DFT results

Within LDA, antiparallel bilayer CdI₂-type ZnCl₂ on GaS, AbbA AcB stacking (stacking listed bottom to top, anions in uppercase, layers strained to a common in-plane lattice constant) (remark: not checked against measurements) is found to have an E − E(AbbA BaC) of 41.71 meV per unit cell, a distance from the top atomic plane of the lower layer to the bottom atomic plane of the upper layer of 3.640 angstrom and an electrostatic potential step Δφ across the slab (vacuum above minus below) of 35.2 mV.